First-principles data

| formula | space group | case | functional | remark | result |
|---|---|---|---|---|---|
| HfCl4 adsorption on the bare alpha-quartz SiO2(0001) slab capped by siloxane bridges | - | undissociated, 0.70 molecules/nm² | r2SCAN+rVV10 | - | net Bader charge of the adsorbate 0.02 e; vacuum energy level shift on adsorption 0.07 eV |
| hydroxylated ZrO2(-111) in the monoclinic phase, with 4.5 bridging OH/nm² | - | reaction O-H* + Hf(OtBu)4 → O-Hf(OtBu)3* + tBuOH (Hf(OtBu)4 = tetrakis(tert-butoxo)hafnium), 1.33 nm² supercell, gas pressure 10 Pa | transition-state theory on rev-vdW-DF2//r2SCAN+rVV10 | this method missed its lab check on sticking probabilities; includes a rearrangement of the surface | log₁₀ of the net reaction rate per surface site (s⁻¹) at 150 °C, side reactions ignored 4.1; log₁₀ of the net reaction rate per surface site (s⁻¹) at 250 °C, side reactions ignored 4.0; log₁₀ of the net reaction rate per surface site (s⁻¹) at 350 °C, side reactions ignored 4.0; log₁₀ of the net reaction rate per surface site (s⁻¹) at 450 °C, side reactions ignored 3.6 |
| an isolated pair of neutral Nb and Ir atoms | - | lowest electronic state found, relative to the separate atoms | scalar-relativistic ωB97M-V | not checked against measurements; lacks spin-orbit coupling, which matters here | interaction energy at a separation of 1.8 Å -2.085 eV; interaction energy at a separation of 2 Å -4.020 eV |
| W(110) with adsorbed WO2 | - | - | RPBE//rev-vdW-DF2 | the same calculation in rev-vdW-DF2 missed its lab check | ΔE_ads (negative for stable adsorption) -5.34 eV; formation energy, ΔE_form, using solid W, H2O gas and H2 gas as references -1.56 eV |
| amorphous InGaZnO4 of low density (5.24 g/cm³) | - | O atom (bonded to 1 In, 2 Ga and 1 Zn; to 1 In and 2 Ga without the defect; 3.89 Å from the defect) at interstitial H (charge +1; as a hydroxyl; nearest metals Ga at 2.3 Å, Zn at 2.6 Å, Zn at 2.8 Å, Ga at 3.3 Å and In at 3.5 Å) | LAK on r2SCAN geometries | such values missed their lab check; a learned potential made the glass | oxygen-17 quadrupolar coupling C_Q 3.65 MHz |
| (3-dimethylaminopropyl)dimethylindium adsorbed on bare β-Ga2O3(010) | - | coverage 0.73 per nm², reacted: split into InC6H15N (on Ga and O) and CH3 (on Ga), 1 In-C bond opened | r2SCAN+rVV10 | not checked against measurements; the surface is metastable, as it has a lower form; other products may be lower | E_ads for reactive adsorption from the gas phase (negative if exothermic) -3.69 eV |
| aqueous cleavage of the Hf-O bond of Hf(OH)3-OZr(OH)3 (a cluster model of doped or mixed HfO2) by water | - | 3 extra explicit H2O, pure water, hydrolysis reaction | PBE0-D3(BJ)/SMD//B3LYP-D4 | this method missed its lab check; includes the metal's uptake of water; the metal may hold too few waters; forms with a further bridge, which can be much lower, were left out | Gibbs free energy of association of the separated reactants into the reactant complex at 25 °C -57.0 kJ mol⁻¹; transition-state Gibbs energy with respect to the separated reactants (Hf–O scission, 25 °C) -7.8 kJ mol⁻¹; G_rel of the product complex (25 °C, reference: infinitely separated reactants) -17.6 kJ mol⁻¹ |
| gaseous SbS | - | name: antimony monosulfide | binary-encounter-Bethe (BEB) theory on Hartree-Fock orbitals with an ωB97M-V threshold | not checked against measurements | total electron-impact ionization cross section at 8 eV 0.0388 Å²; total electron-impact ionization cross section at 10 eV 0.483 Å²; total electron-impact ionization cross section at 12 eV 1.40 Å²; total electron-impact ionization cross section at 15 eV 3.15 Å²; total electron-impact ionization cross section at 20 eV 5.31 Å²; total electron-impact ionization cross section at 30 eV 7.65 Å² |
| reaction Mo((CH3)3CN)2(N(CH3)2)2* + H* → Mo((CH3)3CN)2(N(CH3)2)* + HN(CH3)2* on Mo/N-terminated β-Mo2N(001) | - | - | rev-vdW-DF2 | this method missed its lab check; the program warned about an electronic state; the saddle is only one stage's, and another may be higher; DFT didn't follow the whole path | activation barrier from reactants adsorbed at infinite separation 1.71 eV |
| antiparallel bilayer of ZrSe2 with its upper layer shifted 5/12 of the cell's long diagonal from AbC CbA stacking | - | sites lettered from the bottom, anions in capitals, AbC AcB is at 1/3 | r2SCAN+rVV10 | not checked against measurements | stacking energy ΔE_stack relative to the AbC AcB registry 7.38 meV per unit cell; interlayer distance between facing atomic planes 3.209 Å; out-of-plane potential difference (top minus bottom, in vacuum) 44.0 mV |
| gas-phase ion-pair formation e⁻ + iPrCpH → C8H11⁺ (SMILES C[C](C)C1=CC=CC1) + H⁻ + e⁻ | - | parent molecule: 1-isopropylcyclopentadiene | CCSD(T)//ωB97X-D3(BJ) | not checked against measurements | reaction threshold energy from thermochemistry at 0 K 9.00 eV |
| iridium (211) surface with adsorbed OH | - | 1.09 nm² surface supercell | optB88-vdW//rev-vdW-DF2 | at best metastable in rev-vdW-DF2; lies above a mixture of thinner and denser layers in rev-vdW-DF2 | average formation energy per adsorbate with respect to H2O and H2 gases, 7.3 adsorbates/nm² -0.34 eV; average formation energy per adsorbate with respect to H2O and H2 gases, 9.1 adsorbates/nm² -0.31 eV |
| the gas-phase reaction Al(CH3CH(CH2)CH3)2Cp → Al(CH3CH(CH2)CH3)Cp + CH3CH(CH2)CH3 | - | - | a collision-limit estimate on ωB97M(2)//PBE0-D3(BJ) with Lindemann falloff | not checked against measurements | log10 of the upper-bound rate coefficient in s⁻¹ (300 °C, 100 Pa N2 buffer gas) -8.1 |
| gaseous BMe2(PH3)⁺ | - | singlet, cation of: dimethyl(phosphine)boron | ωB97X-D3(BJ) | - | distance between the central B atom and a coordinating C atom 1.542 Å; B–P distance 2.002 Å; angle C-B-C 131 °; minimum bond angle θ(C–B–P) 114 °; max. bond angle C-B-P 116 ° |
| SiBr2Cl2 adsorbed on the Si-terminated NbSi2(10-12) surface | - | - | rev-vdW-DF2 | - | Cl–Si bond length in the adsorbate 2.04 Å; Si–Br bond length in the adsorbate 2.21 Å |
| an adlayer of NH3 on Si-terminated TiSi(210) (axes b < c < a) | - | 0.97 nm² cell | rev-vdW-DF2 | - | work function at a coverage of 1.0 per nm² 3.73 eV; average QTAIM (Bader) charge per adsorbate at 1.0 nm⁻² 0.05 e; work function at a coverage of 2.1 per nm² 3.06 eV; average QTAIM (Bader) charge per adsorbate at 2.1 nm⁻² 0.02 e; work function at a coverage of 3.1 per nm² 2.55 eV; average QTAIM (Bader) charge per adsorbate at 3.1 nm⁻² 0.00 e |
| the reaction SiH2Cl2* → SiHCl2* + H* on Mo(110) | - | - | harmonic transition-state theory on rev-vdW-DF2 | this method missed its lab check on barriers; it probably has a faster way to split; further bonds break past the saddle | base-10 logarithm of the forward reaction rate constant in s⁻¹ at 200 °C 13.0; base-10 logarithm of the forward reaction rate constant in s⁻¹ at 300 °C 13.0; base-10 logarithm of the forward reaction rate constant in s⁻¹ at 400 °C 13.0; log₁₀(k_−1/s⁻¹), reverse step, per site with θ = 1 for each reacting adsorbate, T = 300 °C 10.4; log10 of the reactive sticking probability at 300 °C 0.0 |
| disordered RuO2 layer on Ru(0001), with 3.8 OH per nm² (a model of ruthenium's native oxide) | - | reaction O-H* + SiMe2(NMe2)2 → O-SiMe2(NMe2)* + HNMe2 (SiMe2(NMe2)2 = bis(dimethylamino)dimethylsilane), 1.57 nm² surface unit cell | r2SCAN+rVV10 | its electronic state is in doubt; one patch of a glass that a learned potential made | QTAIM charge of the reacting O atom at the transition state -1.02 e; QTAIM charge of the reacting H atom at the transition state 0.47 e; QTAIM charge of the reacting Si atom at the transition state 3.02 e; QTAIM charge of the reacting N atom at the transition state -1.33 e |
| adsorbate-free Rh(111) | - | surface Rh atom (bonded to 9 Rh, and to F of the adsorbate; level with the adsorbate-free surface's top heavy atom; one of 2 alike) beside intact adsorbed SF4, coverage 1.01 × 10¹⁴ cm⁻² | r2SCAN on r2SCAN+rVV10 geometries | - | Bader charge on Rh in the ground state 0.13 e; final-state Bader charge of Rh, including the core-hole charge -0.01 e |
| HfO2, tetragonal, S.G. P42/nmc | - | coherent with the (101) plane of the polar phase at -1% biaxial strain, in its own most stable orientation | r2SCAN+rVV10 | - | mean atomic charge of Hf from Bader analysis 2.74 e; mean atomic charge of O from Bader analysis -1.37 e |
| nickel bromide (NiBr2) | No. 166 | - | optB88-vdW//rev-vdW-DF2 | not checked against measurements; open d shells are described poorly without a U | Gibbs free energy of formation at 200 °C from solid Ni and Br2 gas at 1 bar (harmonic approximation) -0.404 eV per atom; Gibbs free energy of formation at 300 °C from solid Ni and Br2 gas at 1 bar (harmonic approximation) -0.352 eV per atom; Gibbs free energy of formation at 400 °C from solid Ni and Br2 gas at 1 bar (harmonic approximation) -0.301 eV per atom |
| a single Ag adatom on Pt(111) | - | - | GGA-PBEsol | the same calculation in r2SCAN+rVV10 missed its lab check on barriers | surface migration energy by the hopping mechanism, easiest direction 0.132 eV |
| clean AlN(000-1)-(2×2) surface with Al adatoms | - | reaction H2O(g) → OH* + H* (dissociative adsorption; OH goes to the Al adatom and H to the N rest atom) at an adatom and the nearest rest atom (bare Al and bare N), surface cell area 1.00 nm² | r2SCAN+rVV10 | - | qB(reacting N, TS) -2.38 e; qB(reacting Al, TS) 2.45 e; qB(reacting O, TS) -1.31 e; qB(reacting H, TS) 0.60 e |
| gas-phase reaction Hf(NEt2)4 + NH3 → Hf(NH2)(NEt2)3 + HNEt2 | - | - | r2SCAN-D4//PBE0-D3(BJ) | not checked against measurements; the barrier from the reactants' complex may be much higher | single-step enthalpy of the transition state relative to separated reactants at 298 K 9.1 kJ mol⁻¹ |